DFT results

Task: estimate the r²SCAN result for the (011) surface of PbZrO3 (Pbam) (ending in O over O and O).
Answer: surface energy per unit area 1.06 J m⁻²

Task: estimate the r²SCAN result for LaYCuSi3 (111) (Fmmm, orthorhombic) (terminated by 2 Si over LaY).
Answer: surface energy per unit area 1.16 J m⁻²

Q: What does r²SCAN give for CrRh3 (111) (Pm-3m, cubic) (terminated by CrRh3 over CrRh3)?
A: The surface energy per unit area is 2.17 J m⁻².

Task: estimate the r2SCAN+U result for the (001) face of orthorhombic LiVO(PO4) (terminated by half a plane of O over V, O, P, Li2O4, P, O, V and 4 O).
Answer: surface energy per unit area 0.69 J m⁻²

Task: estimate the r²SCAN result for Gd5Fe2B6 (0001) (R-3m, rhombohedral) (terminated by half a plane of Gd over 2 Gd).
Answer: surface energy per unit area 0.93 J m⁻²

Q: What does r2SCAN+rVV10 give for Nd3Au3Bi4 (100) (I-43d, cubic) (terminated by half a plane of Nd2Au2 over 2 Bi)?
A: The surface energy per unit area is 1.14 J m⁻².

Q: What does r²SCAN give for the (111) surface of Al (Im-3m) (ending in Al over Al)?
A: The surface energy per unit area is 0.96 J m⁻².
In experiments on Al (Fm-3m), the mean surface energy is 0.98 J/m².

Q: What does r2SCAN+U give for Ba2CrO3F (001) (P4/nmm, tetragonal) (terminated by F over Ba)?
A: The surface energy per unit area is 0.26 J m⁻².